Simulation summary

an As vacancy with added H near the interface of Al2O3 on As-terminated GaAs(001), 0.7 Å into the GaAs from interface 1, the upper As-terminated (001) face of GaAs against Al2O3 by TASK (remark: one site in one model; shallow levels aren't counted; a stable charge may be missing; its depth differs with its charge) -> stable charge with the Fermi level at the VBM of GaAs 0.00 e, stable charge with the Fermi level at the CBM of GaAs -1 e